Within HSE06, a Sn substitutional on Hf (Sn_Hf) in monoclinic hafnia (space group P2₁/c) (N↑ − N↓ equivalent to 0 μB at q = 0 and 1 μB at q = -1) (remark: one charge is never the lowest (negative U); the host also self-traps holes; such energies were too low in their lab check) is found to have a vertical emission energy for radiative hole capture at charge state -1 of 3.43 eV.